SnS2 (space group I4/mmm) | HSE06 | calculated band gap Eg 0.00 eV [experiment: SnS2 (2H, P-3m1): band gap = 2.2 eV (indirect)]
Ti4InC2P (space group P-6m2) | HISS | cell volume per atom 13.5 Å3/atom
Al6 Nb1 Ti1 (space group Cmmm) | HSE06 (remark: doubtful: it includes the strain energy of another functional's geometry) | ΔEf -0.47 eV per atom
C4 Ge1 Si3 Sn2 (space group P3m1) | PBEsol | calculated band gap Eg 0.00 eV
BaPdAs (space group P-6m2) | PBEsol | softest optical mode frequency at q = 0 (negative if unstable) 83.95 cm-1
S2 Ta1 (space group R3̄m) | r²SCAN+D3(BJ) | softest optical mode frequency at q = 0 (negative if unstable) 223.6 cm-1
MnPtCoNi5 (space group P4/mmm) | PBEsol | density of states within about 0.2 eV of the Fermi energy 1.388 states/eV per atom | spin polarization near EF -35.16 % | Hill-averaged shear modulus GH 104.4 GPa | aggregate Young's modulus Y (VRH) 269.3 GPa | c11 300.1 GPa | c12 176.1 GPa
Au2 S1 Se3 Tl2 (space group Amm2), +1.2% uniaxial strain parallel to [010] | PBEsol | cell volume per atom 25.7 Å3/atom
Ag4 Mg3 Zr1 (space group P4/mmm) | PBEsol (remark: without LO-TO splitting) | highest Γ-point phonon frequency 243 cm-1
Nb2Ni (space group P63/mmc) | PBEsol | B0 196 GPa
C3 Si3 Sn2 (space group Pm) | MS-B86bl | ΔEf 0.35 eV per atom
HfPtS4 (space group P-3m1), +2% biaxial strain in the (0001) plane, other dimensions held | LDA (remark: without LO-TO splitting) | highest Γ-point phonon frequency 329 cm-1